First-principles data

When a (10-10) thin film of CuSe2 (t ≈ 10 Å, outermost Se atoms replaced with Te) is calculated with N12, the computed bandgap energy is 0.0 eV.
We ran r2SCAN on a (100) film of SrAg2GaS4 (about 10 Å thick (on the ordered crystal's own axes), with O for the outermost S) and found that its computed bandgap energy is 0.0 eV.
When Zn2Sr [P63/mmc, No. 194] is calculated with HSE06, the computed bandgap energy is 0.0 eV.
We ran r2SCAN+D3(BJ) on UNa2O4(1 0 0) surface [Pbam, No. 55] (14.2 Å slab) and found that its computed bandgap energy is 1.9 eV.